First-principles data

Crystal  Space group  Case  Functional  Shear modulus [GPa]  Young modulus [GPa]
FeCo5Ga2  R-3m  -  r2SCAN  97  248
monoclinic Ca3Pr2Pb4  P21/c  -  r2SCAN  29  72
hexagonal Mg6IrBi2  P-62m  -  r2SCAN  9  26
zircon-type TmVO4  -  -  r2SCAN+U  59  157
CdSb2O6  P-31m  -  r2SCAN+rVV10  57  149
monoclinic Rb2Nb3Cl9  C2/m  -  r2SCAN+rVV10  5  13
orthorhombic InMoO4  Cmmm  -  r2SCAN+U  88  232
MgS  F-43m  -  r2SCAN+rVV10  21  56
monoclinic HfZr2O  C2/c  -  r2SCAN  71  184
rhombohedral Ti2Cr2C3  R-3m  -  r2SCAN  85  217
Sc3MgO  Pm-3m  -  r2SCAN  68  162
tetragonal BaAu2S2  I41/amd  -  r2SCAN  10  28
tetragonal Ba3Lu2O6  P42/ncm  -  r2SCAN  41  109
orthorhombic BeSiN2  Pna21  -  r2SCAN  188  446
Y2Pt3Cu  P63/mmc  -  r2SCAN  64  169
fcc CoH  -  -  r2SCAN  89  226
tetragonal BeCdSi2P4  I-4  -  r2SCAN  56  139
orthorhombic BaYCuS3  Cmcm  -  r2SCAN  31  79
antiperovskite Lu3AlC  -  -  r2SCAN  82  191
orthorhombic Sr5Ag2O8  Immm  -  r2SCAN  30  79
InAl2N3  Cmc21  -  r2SCAN  104  262
hexagonal LaNi5In  P63/mmc  -  r2SCAN  49  131
orthorhombic ordered Zr0.25Ti0.75N  Cmmm  -  r2SCAN  181.8  449
monoclinic Sr2VCl6  P21/c  -  r2SCAN+U  14  37
orthorhombic In5As3S3  Pmm2  -  r2SCAN+rVV10  15  39
monoclinic GdTa4O12  Pm  -  r2SCAN  71  176
hexagonal TbPt2Cu3  P6/mmm  -  r2SCAN  63  166
orthorhombic NdP3O9  C2221  -  r2SCAN  33  86
monoclinic Ba3Si4P6  P21/m  -  r2SCAN  34  86
tetragonal ThOs4B4  P42/n  -  r2SCAN  137  355
BaCuSn2  Cmcm  -  PBEsol  30  77
ilmenite-type MgGeO3  R-3  spin polarization neglected  r2SCAN  109  274